We ran DFT (r2SCAN) on B₄Ir [#166] (at the lattice parameters of NiB₄) and found that its density of states within about 0.2 eV of the Fermi level is 0.297 states/eV per atom, its Drude plasma energy (mean over directions) is 5.069 eV, its Drude plasma energy (in the basal plane) is 4.808 eV, its Drude plasma energy (along c) is 5.555 eV, its resistivity times mean free path, ρλ (mean over directions) is 10.78 10⁻¹⁶ Ω m² and its resistivity times mean free path, ρλ (in the basal plane) is 11.64 10⁻¹⁶ Ω m².
We ran HISS+SOC on AuHfTi [#129] and found that its density of states within about 0.2 eV of the Fermi level is 0.499 states/eV per atom.
We ran v2-sregTM on AlMoTi₂ [#225] and found that its density of states within about 0.2 eV of the Fermi level is 0.694 states/eV per atom and its mean Fermi velocity is 3.182 10⁵ m/s.
When NiAu7 [Fm-3m] is calculated with OFR2, the density of states within about 0.2 eV of the Fermi level is 0.395 states/eV per atom.
We ran BEEF-vdW on La₃N₃Zn [#123] and found that its density of states within about 0.2 eV of the Fermi level is 0.419 states/eV per atom.
We ran DFT (LDA) on Ni₂TaTi₃ [#42] and found that its density of states within about 0.2 eV of the Fermi level is 1.145 states/eV per atom.
We ran DFT (r2SCAN) on In₄PdSb [#12] and found that its density of states within about 0.2 eV of the Fermi level is 0.404 states/eV per atom.
We ran DFT (r2SCAN) on IrMo₇ [#200] (remark: doubtful) and found that its density of states within about 0.2 eV of the Fermi level is 0.685 states/eV per atom.
We ran BEEF-vdW on Ag₂AlCo₃ [#12] and found that its density of states within about 0.2 eV of the Fermi level is 0.847 states/eV per atom, its spin polarisation near the Fermi level is -59.54 % and its largest spin moment on one atom is 1.805 μB.
When TaZrC [P31m] (on the lattice of TaNbC) is calculated with DFT (r2SCAN), the density of states within about 0.2 eV of the Fermi level is 0.569 states/eV per atom.
We ran hybrid DFT (HSE06) on CHf₂NNb [#160] and found that its density of states within about 0.2 eV of the Fermi level is 0.178 states/eV per atom.
We ran DFT (LDA) on AgIn₄LaMg [#123] and found that its density of states within about 0.2 eV of the Fermi level is 0.420 states/eV per atom.